Simulation summary

crystal & case & method & remark & Cl-Hf separation at the saddle point (bond formed in the reaction) [Å] & Si-F separation at the saddle point (bond formed in the reaction) [Å] & r(Si-Cl) at the TS, bond broken [Å] & r(F-Hf) at the TS, bond broken [Å] & lower bound on ν‡, the imaginary frequency at the saddle point [cm^-1] \\
\hline
HfF$_4$ in amorphous form & ligand transfer F* + SiCl4 → Cl* + SiFCl3, which hands Cl to a top Hf atom (originally bonded to 6 F), surface area of 1.39 nm² per cell & r2SCAN+rVV10 & one site of one small amorphous model & 2.53 & 1.85 & 2.37 & 2.09 & 49 \\